Computed values

DFT (PBEsol) run on NaK3Te2O6 (space group P-3) finished: volume = 18.0 Å3/atom
DFT (PBEsol) run on Mg2CaLi (space group P4/mmm), +1.2% biaxial strain in the (001) plane (remark: without LO-TO splitting) finished: highest phonon wavenumber at q = 0 (without LO–TO splitting) = 324 1/cm
GFN1-xTB (tight binding) run on SnSi7 (space group I-42m), on the lattice of GeSi7 finished: calculated bandgap energy = 0.00 eV
DFT (r2SCAN) run on PbCa2 (space group Fm-3m) finished: melting temperature Tm = 1320 K; vs experiment: PbCa2 (Pnma): melting point = 1150 °C